First-principles data

Calculations on Cu2Pt (P-3m1, #164) with r2SCAN meta-GGA yield a volume of 13 Å³/atom. With DFT-LDA, we obtain for Nb2Co4Al3 (P-3m1) a net magnetization of 0.2 Bohr magnetons per atom. Calculations on Bi6AgCo (R-3, #148) (in the unit cell of CoAgSn6) with DFT (PBEsol) yield a nearest-neighbor distance averaged over all atoms of 2.538 angstrom and an average distance from the Bi site to the atoms in its nearest-neighbour shell of 2.505 angstrom. Calculations on Sc2PSe (Pmmn, #59) (in the unit cell of Sc2AsSe) with r2SCAN meta-GGA yield a density of states within about 0.2 eV of the Fermi energy of 0.361 states/eV per atom, a polycrystalline shear modulus in the Voigt-Reuss-Hill approximation of 56.89 GPa, an isotropic Young's modulus in the Voigt–Reuss–Hill (VRH) scheme of 136.9 GPa, a Hill-averaged Poisson ratio of 0.203, a polycrystalline longitudinal elastic wave velocity v_l of 6.142 km s⁻¹ and an aggregate shear-wave velocity V_S of 3.750 km s⁻¹. With r2SCAN meta-GGA, we obtain for InAgSe2 (P4_2/m, #84) (uniaxially strained by +0.5% along [100]) a ΔE vs. the undeformed cell of 0.015 meV per atom and a uniaxial stress (+ tensile, − compressive) of 0.046 GPa. With MS1, we obtain for Al3LaMg4 (P4/mmm, #123) a density of states within about 0.2 eV of the Fermi energy of 0.372 states/eV per atom. Calculations on Al5NiCo (R3m, #160) with r2SCAN meta-GGA yield a net magnetization of 0.1 Bohr magnetons per atom. Calculations on NaLi2CrO4 (I-42m) (at 2.5 GPa) with DFT (PBEsol) yield a volume of 11 Å³/atom. Calculations on C4H4TlI3N2 (P-1, #2) with r2SCAN+D3(BJ) yield a computed band gap of 2.2 eV. Calculations on InAlAg2O4 (P2/m, #10) with HSE06 hybrid DFT yield an enthalpy of formation of -1.5 eV/atom. Calculations on Cs2RhI5 (P4/mmm) with r2SCAN meta-GGA yield an enthalpy of formation of -1.2 eV/atom. With DFT (PBEsol), we obtain for Sc2Pd11AuIn2 (I4/mmm) an enthalpy of formation of -0.7 eV/atom. With r2SCAN+D3(BJ), we obtain for 2H-WS2 (P6_3/mmc, #194) (+2.4% shear deformation between [11-20] and [1-100]) (remark: doubtful) an average electron effective mass of 0.54 mₑ. With DFT-LDA, we obtain for Ni2Co5Si2Ge2 (P3m1, #156) an enthalpy of formation of -0.4 eV/atom. With DFT (PBEsol), we obtain for PdNbSi (Pnma, #62) (+1.2% (010) biaxial strain) a density of states within about 0.4 eV of the Fermi energy of 0.563 states/eV per atom, a ΔE vs. the undeformed cell of 3.031 meV per atom and an average in-plane normal stress (+ tensile, − compressive) of 2.642 GPa. Calculations on RbAu2PSe4 (I222) (+2.25% biaxial strain in the (001) plane, other dimensions held) with r2SCAN meta-GGA yield a directional harmonic mean hole mass ⟨1/m_h*⟩⁻¹ of 0.719 mₑ, a ΔE vs. the undeformed cell of 4.808 meV per atom and an average in-plane normal stress (+ tensile, − compressive) of 1.099 GPa.